* zinc-blende GaAs (F-43m, cubic), Ga_As center, spin-1/2 defect with charge -1 in a roughly C_3v configuration: HSE06 hybrid DFT net spin magnetization summed over all As sites 0.38 electrons, net spin magnetization summed over all Ga sites 0.62 electrons